Simulation summary

PBEsol+DMFT predicts that the neutral point defect O_i in RuI3 (ruthenium triiodide) (P63/mcm) (24 atoms per supercell) has a largest instantaneous d-shell magnetic moment of 1.415 Bohr magnetons.
PBEsol+DMFT predicts that the neutral point defect V_Ta (site 2 of 2) in Ta3NbCo12 (P-6m2) (48 atoms per supercell) (remark: doubtful: the result may have an error that comes from the set-up or the analysis) has a largest instantaneous d-shell magnetic moment of 1.735 Bohr magnetons.